Zn2CaN2 in No. 164 / r²SCAN, averaged at 300 K / avg. m_h*: 0.73 m₀
KNa2Ag3P2 in R-3m / DFT (r2SCAN) (remark: without LO-TO splitting) / highest Γ-point phonon frequency: 327 cm^-1